Simulation summary

[LDA on r2SCAN+rVV10 geometries] unsupported 6-cation-layer (100) slab cleaved from ferroelectric o-ZrO₂ (Pca21), polar axis c, 1×2 cell, bare, doped with 2 N for O and 1 O vacancy per 51 Å² cell, dopants in the second cation layer (remark: the same calculation in r2SCAN+rVV10 missed its lab check; the doped film is only metastable; the doped film is only metastable with the dopants in the middle): E_seg relative to the film center (negative favors segregation) = -0.246 eV per N
[r2SCAN+rVV10] slab model of the monoclinic HfO₂ (-111) surface (P21/c, free-standing, 6 cation layers), bare, doped with 2 N for O and 1 O vacancy per 44 Å² cell, dopants in the outermost cation layer (remark: this method missed its lab check): E_seg relative to the film center (negative favors segregation) = -0.593 eV per N
[PBEsol on r2SCAN+rVV10 geometries] unsupported 6-cation-layer (100) slab cleaved from ferroelectric o-Hf₀.₅Zr₀.₅O₂ (Pca21), polar axis c, Hf and Zr in alternate planes, 1×2 cell, bare, doped with 2 N for O and 1 O vacancy per 51 Å² cell, dopants in the outermost cation layer at the face with the lower vacuum level before doping (remark: the same calculation in r2SCAN+rVV10 missed its lab check; the doped film is only metastable; the doped film is only metastable with the dopants in the middle): E_seg relative to the film center (negative favors segregation) = -0.359 eV per N